First-principles data

Calculations on Mg10MnBi6Te2 [P3m1] with r2SCAN+rVV10 yield a mass per unit volume of 5.55 g/cm³, a formation energy with respect to competing phases of 36 meV/atom and a cohesive energy (E_coh) of 2.61 eV per atom.